ZnO (wurtzite), Ca content 25% of cation sites, single-domain (0001) epitaxial film, +3% biaxial strain, alloy modeled by one Zn₃₆Ca₁₂O₄₈ SQS by LDA (remark: the same calculation in r2SCAN+rVV10 missed its lab check) → substrate-clamped piezoelectric constant d33,f in the out-of-plane direction 16.97 pm/V
α-quartz GeO₂, hydrogen interstitial defect paired with an aluminum atom occupying a germanium lattice site, charge 0, C1 symmetry, atom: the defect's H, with 1 O as neighbours by r²SCAN → on-site force constant along the stiffest axis (all other atoms fixed) 41.3 eV/Å², middle eigenvalue of the on-site force-constant matrix with all other atoms held fixed 4.87 eV/Å², self-force constant along the softest principal axis with the rest of the lattice frozen 1.27 eV/Å², harmonic zero-point energy difference (H minus D) 89 meV
BaF2(111), ligand transfer F* + AlCl(CH3)2 → CH3* + AlFCl(CH3), which hands CH3 to a top Ba atom (originally bonded to 7 F), 1.48 nm² cell by rev-vdW-DF2//r2SCAN+rVV10 (remark: r2SCAN+rVV10 missed its lab check on barriers; a higher saddle may lie on the way; a lower path may exist) → activation energy Ea, referenced to the adsorbed state 2.68 eV, ΔETS (relative to the separated reactants) 0.83 eV, Ea,rev (from the adsorbed products) 1.71 eV, effective barrier including desorption, defined as the largest rise from any state to a later state 3.05 eV
amorphous ternary oxide containing gallium and zinc in a mole ratio of 5 to 1, O atom (neighbours Ga at 1.84 Å (which has 4 O), Ga at 1.94 Å (3 O), Ga at 1.98 Å (3 O); 2.49 Å from the defect) at an O vacancy with one H 2.0 Å away (charge -1; as H on metal; the missing O was bonded to 3 Ga; the metals nearest to the vacant site are Ga at 1.2 Å, Ga at 1.5 Å, Ga at 2.9 Å, Ga at 3.3 Å and Ga at 3.5 Å) by r²SCAN (remark: such values missed their lab check; a learned potential made the glass; metals trap two of the electrons; includes a lasting rearrangement of the glass) → C_Q (e²qQ/h) of ¹⁷O 5.89 MHz, electric field gradient asymmetry parameter 0.47
a free-standing (010) film of 2 cation layers cut from polar orthorhombic (Pca21) HfO2, polar axis c, with 2 H2O taken up on each face per 26 Å² cell by LDA on r2SCAN+rVV10 geometries (remark: the same calculation in r2SCAN+rVV10 missed its lab check; the bare film is only metastable) → mean H₂O uptake energy per molecule, relative to the adsorbate-free film (negative if downhill) -2.041 eV
YAG (Y₃Al₅O₁₂), iron atom occupying an yttrium lattice site, using elemental reference phases for the atomic chemical potentials by rev-vdW-DF2 with HSE06 band edges (remark: not checked against measurements) → formation energy (EF = Eg/2) 7.54 eV, energetically most favorable charge state, Fermi level halfway between VBM and CBM 0.00 e
amorphous SiO2 with 4.1 OH per nm², band of the O-C stretch of CH3 bonded to O (one mode per cell) at the reacting site after the step O-H* + SiMe3(OMe) → O-SiMe2(OMe)* + CH4, 1.5 nm² cell by PBEsol (remark: such values missed their lab check in r2SCAN+rVV10; one small patch, and a learned potential made the glass; the product may have lower forms) → vibrational frequency in the harmonic approximation 1053 1/cm
the aqueous cleavage of the Hf-O bond of Hf(OH)3-OTi(OH)3 (a cluster model of doped or mixed HfO2) by HCl, 3 further explicit waters, etchant at 1 mol/L, its parts already together, a path on which the metal first binds the new group by PBE0-D3(BJ)/SMD//B3LYP-D4 (remark: this method missed its lab check; includes the metal's uptake of water; the metal may hold too few waters; forms with a further bridge, which can be much lower, were left out) → free energy of the Hf–Cl bond-forming transition state TS1 relative to the isolated reactants at 25 °C -15.8 kJ mol⁻¹, ΔG for forming the first intermediate, with the bond unbroken and a new non-water ligand on the metal, from the separate reactants at 25 °C -46.0 kJ mol⁻¹, ΔG(TS2, 2 H transfers) vs. separated reactants at 25 °C -9.2 kJ mol⁻¹, Gibbs energy of the 2nd intermediate with respect to the infinitely separated reactants at 25 °C (bond retained, new group other than water coordinated to the metal) -20.0 kJ mol⁻¹, free energy of the third transition state (Hf-O bond breaking) with respect to the isolated reactants at 25 °C -1.5 kJ mol⁻¹
free-standing (001) slab of polar orthorhombic (Pca21) Hf₀.₅Zr₀.₅O₂ with 6 cation layers, P along c, Hf and Zr ordered on alternate planes, adsorption of 1 × (Cl⁻ on the positive side, H⁺ on the negative side) per 26 Å² by r2SCAN on r2SCAN+rVV10 geometries (remark: not checked against measurements; rough, as the bare film leaves this phase) → reaction energy relative to the bare film per pair of charges added to the surfaces, with uptake of HCl (negative if favorable) -0.956 eV
bare Si(100) slab with p(2×2) dimer buckling, I atom (bonded to Ti, and to Si of the surface; one of 3 alike) of intact adsorbed TiI4, surface coverage 0.85 nm⁻² by r2SCAN ΔSCF on r2SCAN+rVV10 geometries (remark: its lab check passed, but had no case like this; at best metastable, as a reacted form is lower; less sure, as electrons probably drifted into a level that the hole pulls down) → I 3d5/2 core ionization energy (relative to the vacuum level of the surface with no adsorbate, calibrated using one experimental peak) 625.15 eV
zinc-blende GaP (space group F-43m), Bi on P's site, in the growth that favours it most, with chemical potentials relative to the elements of -0.05 eV for Bi and -1.05 eV for P by r2SCAN with HSE06 band edges (remark: not checked against measurements) → formation energy at the VBM for charge state 0 0.95 eV, formation energy at the VBM for charge state -2 6.21 eV, formation energy (EF = Eg/2) 0.95 eV
the second transition state in the aqueous cleavage of the Si-N bond of Si(NH2)2(OH)-NHSiH3 (a cluster model of silicon nitride) by HF2⁻, 1 further explicit water, etchant at 1 mol/L, associative path; at this point: H transfer by ωB97M-V/SMD//B3LYP-D4 → Wiberg index of the scissile Si–N bond to the leaving group 0.61, charge of the central Si in Knizia's intrinsic atomic orbital scheme 1.79 e, leaving N atom charge (IAO) -1.13 e